Simulation summary

T-phase (P42/nmc) Hf0.5Zr0.5O2 (001) film with 6 layers of metal ions and vacuum on both sides, 4 H2O adsorbed on each side of the slab per 26 Å² cell, Hf and Zr on alternating planes, indexed to a 3.6 × 3.6 × 5.2 Å bulk cell
functional: LDA on r2SCAN+rVV10 geometries
remark: not checked against measurements; the film left that phase as it relaxed, and what it became depends on the search; some molecules are loosely bound and turn easily; sensitive to the arrangement of H
abs(E_vac(top face) − E_vac(bottom face)): 0.00 eV

substrate-free film of 8 cation planes cut parallel to (100) from a halite-type MgO crystal (Fm-3m), cell: 2×2, cell area: 35 Å², H2O uptake: 1 per face per cell
functional: LDA on r2SCAN+rVV10 geometries
remark: not checked against measurements; sensitive to the arrangement of H
abs(E_vac(top face) − E_vac(bottom face)): 0.00 eV

a free-standing (110) film of 8 cation layers cut from cubic (fluorite, Fm-3m) CeO2, with 2 HF taken up on each face per 42 Å² cell
functional: r2SCAN+rVV10
remark: not checked against measurements; sensitive to the arrangement of H
abs(E_vac(top face) − E_vac(bottom face)): 1.90 eV
ionisation potential shift relative to the clean slab (measured from the bulk valence band maximum, averaged over the two faces): 2.23 eV

T-phase (P42/nmc) HfO2 (110) film with 6 layers of metal ions and vacuum on both sides, indexed in a 3.6 × 3.6 × 5.2 Å basis, double-sided HCl adsorption, 2 per side per 26 Å² cell
functional: r2SCAN+rVV10
remark: not checked against measurements; it may have no barrier to the lower form; sensitive to the arrangement of H; only metastable
abs(E_vac(top face) − E_vac(bottom face)): 0.01 eV

self-supporting (001)-cut sheet of tetragonal anatase (I41/amd) TiO2 made up of 6 layers of cations, cell: 2×2, cell area: 57 Å², HF uptake: 6 per face per cell
functional: r2SCAN+rVV10
remark: not checked against measurements; some molecules are loosely bound and turn easily; sensitive to the arrangement of H
abs(E_vac(top face) − E_vac(bottom face)): 0.00 eV
ionisation potential shift relative to the clean slab (measured from the bulk valence band maximum, averaged over the two faces): 0.65 eV

isolated slab with 6 metal-atom layers built from bulk P21/c ZrO2 in the (001) orientation, double-sided HF adsorption, 1 per side per 27 Å² cell
functional: r2SCAN+rVV10
remark: not checked against measurements; sensitive to the arrangement of H
abs(E_vac(top face) − E_vac(bottom face)): 0.00 eV
ionisation potential shift relative to the clean slab (measured from the bulk valence band maximum, averaged over the two faces): 0.18 eV

a free-standing (-201) film of 6 cation layers cut from β (C2/m) Ga2O3, indexed on a 12.2 × 3.0 × 5.8 Å cell, 2×1 cell, with 2 HCl taken up on each face per 45 Å² cell
functional: r2SCAN+rVV10
remark: not checked against measurements; sensitive to the arrangement of H
abs(E_vac(top face) − E_vac(bottom face)): 0.00 eV
ionisation potential shift relative to the clean slab (measured from the bulk valence band maximum, averaged over the two faces): 0.36 eV

free-standing SnO2 in the rutile structure (P42/mnm, (100) slab, thickness = 6 cation layers), cell: 2×1, cell area: 30 Å², HCl uptake: 2 per face per cell
functional: r2SCAN on r2SCAN+rVV10 geometries
remark: not checked against measurements; sensitive to the arrangement of H
abs(E_vac(top face) − E_vac(bottom face)): 0.00 eV

free-standing (0001) film of 4 cation layers cut from hexagonal (P-3m1) La2O3, 3 H2O adsorbed per side per 53 Å², (2×2) surface unit cell, indices of the 3.9 × 3.9 × 6.1 Å bulk cell
functional: r2SCAN on r2SCAN+rVV10 geometries
remark: not checked against measurements; the film left that phase as it relaxed, and what it became depends on the search; the phase may yet survive in DFT; sensitive to the arrangement of H
abs(E_vac(top face) − E_vac(bottom face)): 0.00 eV

isolated Al2O3(100) slab of 6 cation layers built from the θ phase (C2/m), 1 NH3 adsorbed per side per 33 Å², (2×1) surface unit cell, indices of the 11.8 × 2.9 × 5.6 Å bulk cell
functional: r2SCAN on r2SCAN+rVV10 geometries
remark: not checked against measurements; sensitive to the arrangement of H
abs(E_vac(top face) − E_vac(bottom face)): 0.00 eV

free-standing wurtzite (P6_3mc) AlN(11-20) slab with 10 cation layers, double-sided H2O adsorption, 1 per side per 27 Å² cell
functional: LDA on r2SCAN+rVV10 geometries
remark: not checked against measurements; sensitive to the arrangement of H
abs(E_vac(top face) − E_vac(bottom face)): 0.00 eV